The band of the bend of CH bonded to two C and Ru (the 2nd highest in wavenumber of 5 such; one mode per cell) at the reacting site before the step O-Ru(C5H5)* + HCOOH → O-Ru(O2CH)* + CpH (earlier: RuCp2 binds at O-H and loses Cp as CpH) on hydroxylated (101) face of α-cristobalite SiO2 with 4.9 OH nm⁻² present as single silanols (1.6 nm² supercell) was studied in rev-vdW-DF2 (remark: not checked against measurements), where its IR intensity per cell from the dynamic dipole normal to the surface equals 0.0 km/mol.
The band of the wag of NH2 bonded to Hf and Si (mixed with the Si-N stretch of NH2 bonded to Hf and Si; the 4th highest in wavenumber of 4 such; one mode per cell) at the reacting site after the step N-H* + HfI4 → N-HfI3* + HI on β-Si3N4(0001) covered with NH2 (6.0 nm⁻²) and NH (6.0 nm⁻²) (1.5 nm² supercell) was studied in PBEsol (remark: not checked against measurements; the product may have lower forms; less sure, as it couples to atoms that were held; rough, from few k-points), where its infrared intensity per cell, sum of the two in-plane polarizations equals 66 km/mol.
Within PBEsol, the band of the bend of SiH bonded to two Cl and Ge (the higher in wavenumber of 2 such; one mode per cell) at the reacting site after the step SiHCl3(g) → SiHCl2* + Cl* (at two bonded surface atoms (bare Ge and bare Ge)) on Si(110) with adsorbed H covering the rest of the surface (1.3 nm² supercell) (remark: not checked against measurements; the product may have lower forms; rough, from few k-points) is found to have an infrared intensity per cell, sum of the two in-plane polarizations of 72 km/mol.
The band of the umbrella of CH3 bonded to Ru (one mode per cell) at the reacting site after the step Pt(MeCp)Me3 → Pt(MeCp)Me2* + Me* on Ru(0001) with 0.25 ML of O in hcp hollows, (2×2) (1.0 nm² supercell) was studied in PBEsol (remark: not checked against measurements; the product may have lower forms), where its IR intensity per cell from the dynamic dipole normal to the surface equals 1.0 km/mol.
Within rev-vdW-DF2, the band of the antisymmetric Si-O stretch of O bonded to Ga and Si (mixed with the Ga-O stretch of O bonded to Ga and Si; one mode per cell) at the reacting site after the step O-H* + O-SiH3* → (O)2SiH2* + H2 (earlier: SiH3(NiPr2) binds at O-H and loses NiPr2 as HNiPr2) on a-InGaZnO4 terminated by OH at an areal density of 6.9 nm⁻² (1.2 nm² supercell) (remark: not checked against measurements; one small patch, and a learned potential made the glass; the product may have lower forms) is found to have an IR intensity per cell from the dynamic dipole normal to the surface of 0.0 km/mol.
The band of the in-plane vibration of H bonded to three Mo (the lower in wavenumber of 2 such; one mode per cell) at the reacting site after the step H2O → OH* + H* (H2O dissociates at a bond to H) on bare Mo(110) (1.1 nm² cell) was studied in r2SCAN+rVV10 (remark: not checked against measurements; the product may have lower forms), where its IR intensity per cell from the dynamic dipole normal to the surface equals 0.1 km/mol.
The band of the symmetric C-H stretch of CH3 bonded to In (2 modes per cell) at the reacting site after the step O-H* + InMe3 → O-InMe2* + CH4 on hydroxylated monoclinic HfO2(-111), with 2.3 terminal OH and 2.3 bridging OH per nm² (1.3 nm² cell) was studied in PBEsol (remark: not checked against measurements; another conformer than in r2SCAN+rVV10; noisy force constants; the product may have lower forms; rough, from few k-points), where its infrared intensity per cell, sum of the two in-plane polarizations equals 8.7 km/mol.
Within PBEsol, the band of the rock of CH3 bonded to N (the 2nd highest in wavenumber of 4 such; one mode per cell) at the reacting site after the step SiMe2(NMe2)2 → SiMe2(NMe2)* + NMe2* on bare α-Al2O3(0001) (1.4 nm² cell) (remark: not checked against measurements; other bonds also changed, which the equation doesn't show; the product may have lower forms) is found to have an IR intensity per cell from the dynamic dipole normal to the surface of 1.8 km/mol.